DFT results

With PET-MAD-S 1.6 (machine-learned potential), we obtain for rock-salt silver chloride ((001) in-plane biaxial strain of +1%, no out-of-plane cell relaxation) an energy relative to the unstrained cell of 1.306 meV/atom and a mean in-plane stress, positive in tension of 0.951 GPa.

Calculations on Al₃Cd₅ (space group #38) ((001) in-plane biaxial strain of -1.5%, no out-of-plane cell relaxation) with PBEsol (remark: doubtful) yield an energy relative to the unstrained cell of 5.612 meV/atom.

With PBE, we obtain for ordered Ga₀.₅Al₀.₅P (space group #8) ((010) in-plane biaxial strain of +3%, no out-of-plane cell relaxation) an energy relative to the unstrained cell of 21.01 meV/atom and a mean in-plane stress, positive in tension of 5.168 GPa.

Calculations on Mn₆ScGe₆ (space group #191) (uniaxial strain ε = +2% along [11̄00]) with PET-OMat-S (machine-learned potential) yield an energy relative to the unstrained cell of 4.024 meV/atom and a uniaxial stress, positive in tension of 4.520 GPa.

With EAM (force field), we obtain for MoW₂Ta (space group #10) (uniaxial strain ε = -1% along [010]) an energy relative to the unstrained cell of 1.680 meV/atom and a uniaxial stress, positive in tension of -3.298 GPa.

With PBE, we obtain for ordered Cd₀.₅Zn₀.₅O (space group #8) (ε_biax = +1.5% in the (001) plane) an energy relative to the unstrained cell of 2.218 meV/atom and a mean in-plane stress, positive in tension of 1.709 GPa.

With SevenNet-l3i5 (machine-learned potential), we obtain for CrMoB₄ (space group #191) (uniaxial strain ε = +2.25% along [11̄00]) an energy relative to the unstrained cell of 4.416 meV/atom and a uniaxial stress, positive in tension of 7.531 GPa.

With MACE-MPA-0 (machine-learned potential), we obtain for AuInSeTe (space group R3m) (+0.8% uniaxial strain along [0001]) an energy relative to the unstrained cell of 0.165 meV/atom and a uniaxial stress, positive in tension of 0.200 GPa.

Calculations on AlGaIn₂O₆ (space group #187) (ε_biax = +0.5% in the (0001) plane) with MACE-MPA-0 (machine-learned potential) yield an energy relative to the unstrained cell of 0.520 meV/atom and a mean in-plane stress, positive in tension of 1.421 GPa.

With PET-OMAD-S (machine-learned potential), we obtain for ZnCu₂O₄ (space group #88) (ε_biax = -1% in the (110) plane) an energy relative to the unstrained cell of 1.138 meV/atom and a mean in-plane stress, positive in tension of -1.722 GPa.

With MACE-MPA-0+D3(BJ) (machine-learned potential), we obtain for tsumoite (bismuth monotelluride) (+4.5% shear, axes [0001] and [11̄00]) an energy relative to the unstrained cell of 5.954 meV/atom and a shear stress of 1.246 GPa.

Calculations on ordered W₀.₅Mo₀.₅S₂ (space group #187) (uniaxial strain ε = +0.5% along [0001]) with rev-vdW-DF2 yield an energy relative to the unstrained cell of 0.000 meV/atom and a uniaxial stress, positive in tension of 0.248 GPa.

Calculations on NiFe (space group P-6m2) (+3% shear strain between [1-100] and [0001]) with EAM (force field) yield an energy relative to the unstrained cell of 1.135 meV/atom and a shear stress of 1.043 GPa.

With PET-MAD-S 1.6 (machine-learned potential), we obtain for ordered W₀.₅Mo₀.₅N (space group #194) (ε_biax = -0.8% in the (0001) plane) an energy relative to the unstrained cell of 2.323 meV/atom and a mean in-plane stress, positive in tension of -4.773 GPa.

With CHGNet 0.3.0 (machine-learned potential), we obtain for Sn₂GaHgO₆ (space group #146) (ε_biax = +3% in the (0001) plane) an energy relative to the unstrained cell of 14.71 meV/atom and a mean in-plane stress, positive in tension of 6.117 GPa.

Calculations on cristobalite-type boron phosphate (space group #82) (uniaxial strain ε = -0.5% along [110]) with PBE yield an energy relative to the unstrained cell of 0.179 meV/atom and a uniaxial stress, positive in tension of -0.491 GPa.